{"formula": "a-SiO_x with x = 1.75 (simulation cell: Si₄₀O₇₀)", "case": "one He atom, energetically preferred site in one glass model, centered 3.16 Å from the nearest atom of the unperturbed network, closest approach He–O at 3.15 Å", "xc": "r2SCAN on r2SCAN+rVV10 geometries", "remark": "not checked against measurements; the glass is a bond-switching model", "E_sol (vs. free gas, < 0 if bound) [eV]": 0.00}
{"formula": "tetragonal MoSi₂", "sg": "I4/mmm, no. 139", "case": "Rh diffusion via vacancies, Rh substituting for Si together with an Si vacancy as the initial state, whose lowest-energy solute-vacancy complex places Rh on an Mo site", "xc": "r2SCAN", "QB(Rh, TS) from Bader charge analysis [e]": -0.71, "m_Rh at the TS [μB]": 0, "saddle-point relaxation volume [Å3]": 2.9, "closest Rh-Si contact in the saddle-point configuration [Å]": 2.44, "closest Rh-Mo contact in the saddle-point configuration [Å]": 2.57}
{"formula": "surface Al(CH₃)₃ splitting into Al(CH₃)₂ and CH₃, all adsorbed, on Al/Co-terminated CoAl(110) precovered with 3.3 PF₃ per nm²", "case": "lateral cell area: 0.91 nm²", "xc": "harmonic transition-state theory on rev-vdW-DF2", "remark": "this method missed its lab check on clean surfaces' barriers; no saddle, as the path falls straight to the products; DFT didn't follow the whole path", "log10 of the reactive sticking probability at 300 °C, assuming no blocking by the layer": -2.0}
{"formula": "rutile TiO₂", "sg": "P4₂/mnm, no. 136", "case": "Ir at the Ti position (IrTi), charge +2, spin 3/2, about D2h symmetry", "xc": "r2SCAN on HSE06 geometries", "total spin population on the Ir atoms [electrons]": 1.47, "total spin population on the O atoms [electrons]": 1.50, "total spin population on the Ti atoms [electrons]": 0.03}
{"formula": "Ru at the Σ3(111)[1-10] coherent twin boundary in fcc Ir", "case": "replacing Ir, 1.3 solute atoms per nm²", "xc": "PBEsol + Landauer transport", "remark": "the same calculation in r2SCAN missed its lab check on pure metals' clean boundaries; the solute hardly binds there; the solute's site lies off the boundary plane; may not be converged", "RA_doped − RA_clean [fΩ m²]": 0.0035, "specific resistance [fΩ m²]": 0.100, "1 − T̄ (T̄ = mean electron transmission probability) [%]": 16.1, "Landauer conductance per unit area [×10¹⁵ S/m²]": 1.607}
{"formula": "6.25 cat.% Al-doped tetragonal (P42/nmc) ZrO₂ with charge-compensating vacancies on 1.56% of the oxygen sites and the dopants filling consecutive cation planes perpendicular to the c axis of the polar phase", "case": "fully relaxed Zr₃₀Al₂O₆₃ supercell", "xc": "r2SCAN+rVV10", "mean Z* of Al [e]": 3.25, "mean Z* of Zr [e]": 5.37, "mean Z* of O [e]": -2.66}
{"formula": "fluorine-passivated Si(100)-2×1 surface with a single F on every dimer atom", "case": "C atom (in C9H17HfN2; bonded to 3 H and N; one of 4 alike) of reacted HfCp(NMe2)3 (split into C9H17FHfN2 (with F from the slab, with no bond to the surface) and C2H6N (on Si)), adsorbed at an areal density of 0.85/nm²", "xc": "HSE06 ΔSCF on r2SCAN+rVV10 geometries", "remark": "its lab check passed, but had no case like this; other products may be lower", "EB(C 1s) (adsorbate-free surface E_vac = 0, calibrated to one experimental line) [eV]": 291.21}
{"formula": "extra cobalt atom in CH₂-bridged organosilicate glass (SiCOH) with a CH₂ bridge fraction of 0.25", "case": "net charge -1, Fermi energy at midgap, cell average over ground-state sites", "xc": "PBEsol on r2SCAN geometries", "remark": "not checked against measurements; the glass is a bond-switching model", "E_sol (ref. bulk Co) [eV]": 5.13, "solution energy relative to a free Co atom [eV]": -0.69}
{"formula": "clean Au(111)", "case": "reaction H2O → OH* + H* (dissociative adsorption), lateral cell area of 1.16 nm²", "xc": "rev-vdW-DF2//r2SCAN+rVV10", "remark": "r2SCAN+rVV10 missed its lab check on barriers", "activation barrier relative to the adsorbed state [eV]": 1.79, "ETS − E(separated reactants) [eV]": 1.57, "Ea,rev [eV]": 0.14, "overall energy barrier (largest rise from any state to a later one) [eV]": 1.79}
{"formula": "amorphous indium gallium oxide with an atomic In:Ga ratio of 1:5", "case": "O atom (neighbours Ga at 1.80 Å (which has 4 O), Ga at 1.84 Å (3 O); 3.26 Å from the defect) at an O vacancy holding one H (charge -1; as H on metal; the missing O was bonded to 1 In and 2 Ga; nearest metals Ga at 1.8 Å, In at 2.1 Å, Ga at 2.1 Å, Ga at 3.4 Å and Ga at 3.6 Å)", "xc": "HSE06 on r2SCAN geometries", "remark": "such values missed their lab check; a learned potential made the glass; metals trap two of the electrons, and in HSE06 such forms are almost never as stable as charge +1", "¹⁷O NMR quadrupolar coupling parameter C_Q [MHz]": 4.50, "EFG asymmetry parameter η": 0.72}
{"formula": "HfO2", "sg": "Pca21", "case": "Mg on Hf's site next to Si on Hf's site, charge -3, C1 symmetry, local vibrational mode: the 2nd highest of 2, mainly a stretch of O-Si", "xc": "r2SCAN", "remark": "its lab check passed, but had no case like this; may lie within the host's longitudinal optical band", "²⁸Si→³⁰Si isotope shift of the harmonic frequency for the defect's Si atom [cm⁻¹]": -7.5}
{"formula": "parallel bilayer of GaSe-type AlS on HfS₂ in AbC BccB stacking", "case": "anion positions in capital letters, lowest plane first, strained to remove the lattice mismatch", "xc": "r2SCAN+rVV10", "remark": "not checked against measurements", "VBM relative to the vacuum level above (at 0.30 of the way from Γ to K) [eV]": -6.303, "projected weight of the highest-energy valence band state on layer 1 from the bottom [%]": 9, "projected weight of the highest-energy valence band state on layer 2 from the bottom [%]": 91, "energy of the conduction band bottom at M with the top-side vacuum level set to zero [eV]": -5.141, "layer 1 contribution to the CBM (layers counted from the bottom) [%]": 100, "layer 2 contribution to the CBM (layers counted from the bottom) [%]": 0.00}
{"formula": "Cu", "sg": "Fm-3m", "case": "Ni-B pair (Ni on Cu's site and interstitial B), 108-site supercell, 1.84 Å apart, sharing 4 host neighbours, B beside 5 Cu", "xc": "r2SCAN", "remark": "not checked against measurements; the lone B has another site of nearly the same energy", "E_bind (> 0 attractive, < 0 repulsive) [eV]": 0.467}
{"formula": "bare WC(0001), ending in W", "case": "ordered monolayer of the phosphonic acid C8H19O3P (R-PO(OH)2 → RPO3H* + ½ H2, R = octyl), areal density 3.42 nm⁻², 1-molecule supercell", "xc": "BEEF-vdW on rev-vdW-DF2 geometries", "remark": "this kind of calculation missed its lab check; such changes were mostly too negative", "ΔΦ [eV]": -2.44}
{"formula": "F on N's site with added H near the interface of Al2O3 on GaN(0001)", "case": "distance from interface 1 4.7 Å, within GaN, (0001) Ga-face in contact with Al₂O₃", "xc": "HISS", "remark": "one site in one model; shallow levels aren't counted; its depth differs with its charge", "thermodynamically stable charge state for EF at the GaN valence band maximum [e]": 3, "thermodynamically stable charge state at EF = E_CBM in GaN [e]": 1}
{"formula": "cubic Sc₂O₃", "case": "Ag at the Sc position (AgSc), Wyckoff 8a site, 6-fold coordinated by O, mean neighbour distance 2.12 Å", "xc": "DD-RSH-CAM", "ZPL (e⁻ capture at q = -1) [eV]": 3.89, "reorganisation energy λ for electron capture by a centre of charge -1 [eV]": 1.36, "mean energy of the phonons coupled to electron capture by a center of charge -1 [meV]": 64, "HR factor S, lower limit (e⁻ capture, charge state -1)": 21.1, "classical barrier height Eb for radiationless electron capture at defect charge -1 [eV]": 1.18, "PL peak position for radiative electron capture by the -1 charge state [eV]": 2.53}
{"formula": "H₂O + SiH₂(OH)(GeH₃) reaction yielding SiH(OH)₂(GeH₃) + H₂ in water", "case": "undissociated solutes at 1 mol L⁻¹ in pure water, no explicit solvent molecules", "xc": "ωB97M-V/C-PCM//B3LYP-D4", "remark": "checked against only a few measurements", "free-energy change ΔG from reactants to products at 25 °C [kJ/mol]": -87.4}
{"formula": "Re at the coincidence interface of Cu(111) with Ti-terminated TiN(111)", "case": "substituting for Cu 1.1 Å from the interface plane, one solute atom per 0.66 nm², matched at 4:3 surface cells, rotated by 30°, TiN strained by -2.4% and -2.4%", "xc": "r2SCAN", "remark": "not checked against measurements; an idealized interface, with no sites tried inside the TiN", "segregation energy from substitutional solution in bulk copper (negative when the solute is bound) [eV]": -1.09}
{"formula": "the reaction CH3OH* → CH3O* + H* on Ru(10-15) precovered with 1.8 (Cp) per nm²", "case": "1.69 nm² cell", "xc": "rev-vdW-DF2", "remark": "this method missed its lab check on clean surfaces' barriers; any barrier to entering the layer is left out", "transition-state energy relative to the gas-phase reactant [eV]": -0.25}
{"formula": "the aqueous cleavage of the Si-C bond of Si(OH)2-CH2 in the ring Si(OH)2CH2(SiH2CH2) (a cluster model of SiC or SiCO) by OH⁻", "case": "3 further explicit waters, etchant at 1 mol/L, associative path", "xc": "r2SCAN-D4/SMD//B3LYP-D4", "remark": "this method missed its lab check", "maximum Gibbs energy rise from the reactants or any minimum to a later transition state at 25 °C [kJ/mol]": 50.7, "per-bond log10 TST rate (rate in s⁻¹) for 1 M etchant at T = 25 °C": 3.9}
{"formula": "aqueous cleavage of the Si-O bond of Si(OH)3-OB(OH)3⁻ (a cluster model of borosilicate glass) by HF with HCl", "case": "3 extra explicit H2O, [preassociated etchant] = 1 M, associative mechanism", "xc": "ωB97M-V/SMD//B3LYP-D4", "remark": "this method missed its lab check; the change with temperature is unreliable", "maximum Gibbs energy rise from the reactants or any minimum to a later transition state at 80 °C [kJ/mol]": 41.2, "log10 of the Eyring rate constant per bond (s⁻¹) at 80 °C and 1 M preassociated etchant": 6.8}
{"formula": "diffusion of the pair of substitutional O and a vacancy on N sites along the (10-12) twin boundary in WC-type TaN", "xc": "RPBE", "remark": "not checked against measurements", "migration barrier Em, [10-1-1] direction [eV]": 4.47}
{"formula": "Ga on Si's site near the interface of SiO2 on the polar faces of Al0.25Ga0.75N", "case": "2.3 Å into the amorphous SiO2 from interface 1, the metal face, (0001), of Al0.25Ga0.75N against SiO2, at a site bonded to 4 O", "xc": "HISS", "remark": "one site in one model; involves a charge at which the stack's own anions bond to each other; not converged with the cell's size; the same calculation in HSE06 missed its lab check", "ε(+1/-1) − E_VBM, Al₀.₂₅Ga₀.₇₅N [eV]": 0.82}
{"formula": "reaction MoHCp(CO)3* → MoHCp(CO)2* + CO* on Mo(110) precovered with 11.4 H per nm²", "case": "lateral cell area: 1.75 nm²", "xc": "harmonic transition-state theory on RPBE//rev-vdW-DF2", "remark": "it may split as it lands; the saddle has no imaginary mode on a rigid slab; DFT didn't follow the whole path; the saddle is mainly another motion than the bond's breaking; may be too fast, as any rise to the separated fragments isn't counted", "log₁₀ of the forward rate constant kf (s⁻¹) at 200 °C": 13.0, "log₁₀ of the forward rate constant kf (s⁻¹) at 300 °C": 13.1, "log₁₀ of the forward rate constant kf (s⁻¹) at 400 °C": 13.1}
{"formula": "SiHCl3 adsorbed on Si-terminated CoSi2(111) precovered with 5.4 Co per nm²", "case": "1.12 nm² cell", "xc": "RPBE//rev-vdW-DF2", "remark": "the same calculation in rev-vdW-DF2 missed its lab check on clean surfaces; it may split as it lands", "adsorption energy E_ads (negative = bound) [eV]": 0.17}
{"formula": "TiAl3", "sg": "I4/mmm", "case": "D022 structure, in shear on (010) along [100], other stresses relaxed", "xc": "RPBE", "remark": "not checked against measurements", "engineering shear strain γm corresponding to the stress maximum [%]": 24.5}
{"formula": "hydroxylated (0001) slab of wurtzite ZnO (bridging OH: 5.6 nm⁻²)", "case": "N atom (in C8H24N4Ta; bonded to 2 C and Ta; N-C 1.44 to 1.46 Å, N-Ta 2.10 Å; one of 2 alike) of the adsorbed product of the step O-H* + Ta(NMe2)5 → O-Ta(NMe2)4* + HNMe2, adsorbed at an areal density of 0.92/nm²", "xc": "r2SCAN on r2SCAN+rVV10 geometries", "remark": "the slab has an unscreened polarization field; the product may have lower forms", "ground-state QTAIM charge of N [e]": -1.26, "Q_Bader of N (final state, incl. core-hole charge) [e]": -1.19, "Bader electrons gained by the adsorbate upon core-hole creation (overestimates the charge transfer)": 0.23, "spread of the N 1s initial-state shifts across like atoms (highest minus lowest) [eV]": 0.09}
{"formula": "α-cristobalite SiO₂(101) surface with 4.9 single silanol groups/nm²", "case": "reaction O-AlEt2* + N2H4 → O-AlEt(NHNH2)* + C2H6 (co-reactant's ligand exchange; following O-H* + AlEt3 → O-AlEt2* + C2H6; the grafted Al is bonded to one O and one OH of the surface), lateral cell size 1.63 nm²", "xc": "rev-vdW-DF2//r2SCAN+rVV10", "remark": "not checked against measurements", "ΔE_rxn (separated reactants → separated products) [eV]": -0.63, "E(separated products) − E(separated reactants) at the best site found [eV]": -1.57, "reaction energy from isolated reactants to adsorbed products (before desorption) [eV]": -0.88, "ΔE_des (gaseous product) [eV]": 0.25}
{"formula": "substitutionally Ga-doped w-CdSe (P6₃mc), Ga_Cd at 2.78% site fraction of the Cd sublattice, 4.9×10²⁰ cm⁻³", "case": "neutral dopants in a periodic supercell, lattice constants fixed at the undoped r2SCAN+rVV10 values, without SOC", "xc": "HSE06 on r2SCAN geometries", "remark": "not checked against measurements", "band velocity at EF normalised to the undoped value after correction for band folding by the dopant array": 0.98, "spectral weight retained by the unfolded band at EF [%]": 83, "projection of the band onto Ga atoms at the Fermi surface [%]": 8.8, "replaced-atom character of the undoped band at the Fermi surface [%]": 1.3}
{"formula": "bare Al(111)", "case": "C atom (bonded to H, O and 2 C) of intact adsorbed iPrOH, coverage 0.91 per nm²", "xc": "r2SCAN on r2SCAN+rVV10 geometries", "remark": "the hole is probably overscreened in this small cell", "Q_Bader of C (final state, incl. core-hole charge) [e]": -0.67, "Bader electrons gained by the adsorbate upon core-hole creation (overestimates the charge transfer)": 0.49}
{"formula": "5-fold site of α-AlF₃(01-12)", "case": "ligand transfer F* + SiCl4 → Cl* + SiFCl3, which hands Cl to a top Al atom (originally bonded to 5 F; already with 1 Cl in place of as many F), A = 1.92 nm² per surface cell", "xc": "transition-state theory on RPBE//r2SCAN+rVV10", "remark": "r2SCAN+rVV10 missed its lab check on barriers; other bonds change too; the barrier may be largely the molecule's release from another site", "log10 r (r in s⁻¹ per free site) from the gas phase at 1 Torr, 150 °C": -19.5, "log10 r (r in s⁻¹ per free site) from the gas phase at 1 Torr, 250 °C": -15.7, "log10 r (r in s⁻¹ per free site) from the gas phase at 1 Torr, 350 °C": -13.1}
{"formula": "fragmentation of adsorbed SiH₂Cl₂ into adsorbed SiHCl₂ and one hydrogen adatom on the Si-terminated (112) face of tetragonal WSi₂ with silicon predeposited at an areal density of 14.5 atoms/nm²", "case": "lateral cell area: 1.24 nm²", "xc": "harmonic transition-state theory on optB88-vdW//rev-vdW-DF2", "remark": "the same calculation in rev-vdW-DF2 missed its lab check on clean surfaces' barriers; the surface itself rearranges; the layer rearranges into a lower form than its reference; the search may have missed a lower arrangement of the layer", "log10 of the reactive uptake coefficient per gas-surface collision at T = 300 °C": -1.0}